First-principles data

LAK on r2SCAN geometries predicts that a Ga atom (bonded to 5 O; to 4 O without the defect; 3.57 Å from the defect) at an O vacancy with two H 3.9 and 4.1 Å away (charge 0; as two H on metals; the missing O was bonded to 3 Ga; the metals nearest to the vacant site are Ga at 2.1 Å, Ga at 2.1 Å, Ga at 2.8 Å, Ga at 2.9 Å and Ga at 2.9 Å) in non-crystalline In-Ga oxide of metal composition In:Ga = 1:5 (remark: such values missed their lab check; a learned potential made the glass; includes a lasting rearrangement of the glass) has a C_Q(⁷¹Ga) of -22.0 MHz.
RPBE predicts that diffusion of the pair of substitutional Mn and a vacancy on Si sites along the Σ11 (113)[1-10] symmetric tilt grain boundary in fluorite NiSi2 (remark: not checked against measurements) has an energy barrier to migration along [1-10] of 1.67 eV, an energy barrier to migration along [33-2] of 2.00 eV, a lowest-direction migration energy relative to bulk of 0.44 eV and a migration barrier in the easiest direction minus the bulk's, plus the segregation energy of -0.42 eV.
DFT (PBEsol) predicts that a CaTiO3-based perovskite alloy with 6 Nd on the Ca sublattice and 6 Al on the Ti sublattice per 8 formula units (single SQS cell, stress σ = 0, SG Pm, pseudocubic setting with a ≤ b ≤ c) (remark: the same calculation in PBEsol on the r2SCAN+rVV10 structure missed its lab check) has an a-axis high-frequency permittivity ε∞ of 4.85, a high-frequency dielectric constant along b of 4.87 and an optical-frequency dielectric constant for E ∥ c of 4.82.
ωB97M-V/SMD//B3LYP-D4 predicts that the aqueous cleavage of the Mo-O bond of MoO2(OH)-OMoO2OH (a cluster model of MoO3) by HF2⁻ (6 further explicit waters, etchant at 1 mol/L, a path on which the metal first binds the new group) (remark: this method missed its lab check; the metal has fewer neighbors than in many solids, so may react far more easily than its film; the metal may hold too few waters; ωB97M-V's barriers on metals are below measured ones; forms with a further bridge, which can be much lower, were left out) has an electronic part (gas phase) of the Gibbs activation barrier at 25 °C of 7.2 kJ mol⁻¹, a solvation part of ΔG_act (continuum model, T = 25 °C) of 35.2 kJ mol⁻¹, a ΔZPE‡ at 25 °C of -9.0 kJ mol⁻¹, a thermal enthalpy contribution to the Gibbs free energy of activation at 25 °C of 2.1 kJ mol⁻¹ and a −TΔS contribution to ΔG‡ at 25 °C of -5.9 kJ mol⁻¹.
harmonic transition-state theory on RPBE//rev-vdW-DF2 gives the reaction Si3H8* → SiH3SiH2* + SiH3* on Si-terminated tetragonal MoSi2(112) precovered with 3.6 (Cp) per nm² (1.65 nm² surface supercell) (remark: the barrier may be too high, as the path starts above the reactants' lowest state; the layer rearranges into a higher form than its reference, and a lower one may exist; the search may have missed a lower arrangement of the layer; the reactant is unbound in this method, so this means little) a decadic logarithm of the forward rate coefficient in s⁻¹ at 200 °C of -15.7, a decadic logarithm of the forward rate coefficient in s⁻¹ at 300 °C of -11.0 and a decadic logarithm of the forward rate coefficient in s⁻¹ at 400 °C of -7.7.
rev-vdW-DF2 predicts that the fragmentation of surface-bound Al(C2H5)3 into Al(C2H5)2 and C2H5 adsorbates on Al-terminated Al3Ta(110) after preadsorption of 5.0 × 10¹⁴ I atoms/cm² (1.4 nm² surface supercell) (remark: this method missed its lab check on clean surfaces' barriers; the saddle has no imaginary mode on a rigid slab; it binds differently on the clean surface; the clean surface's value is doubtful) has an ETS(covered) − ETS(clean), both relative to the gas phase of 0.77 eV.
RPBE//r2SCAN+rVV10 predicts that the etch reaction NiF2(s) + 2 H(Me2amd)(g) → Ni(Me2amd)2(g) + 2 HF(g) (Me2amd = N,N'-dimethylacetamidinate) of bulk NiF2 (space group P42/mnm) (remark: only r2SCAN+rVV10 has a lab check's verdict) has an overall reaction energy per removed atom of 0.96 eV.
r2SCAN on HSE06 geometries gives a niobium–yttrium defect pair (Nb_Hf–Y_Hf) in monoclinic HfO2 (space group P2_1/c) (charge +1, spin 1/2, about C1 symmetry, nucleus: O with 3 Hf at 2.06 to 2.17 Å, 2.62 Å from the atom with the most spin) (remark: in a test radical the isotropic part was over 25% off the all-electron value) an isotropic hyperfine interaction with the oxygen-17 nucleus of -20.2 MHz and an axial component of the ¹⁷O hyperfine tensor, (A∥ − A_iso)/2 of -18.8 MHz.